DFT results

1. AlN, Al-site Y, spin magnetic moments of 1 and 0 μB in charge states +1 and 0, respectively: HISS (remark: this method missed its lab check) (1+/0) thermodynamic transition level above the valence band edge 0.49 eV, (1+/0) thermodynamic transition level below the conduction band edge 6.13 eV
2. amorphous AlN with one added Ge atom, most stable site in each amorphous cell, cell-averaged: r2SCAN+rVV10 on r2SCAN geometries (remark: not checked against measurements; a learned potential made the glass) (2+/0) thermodynamic transition level above the valence band edge 1.30 eV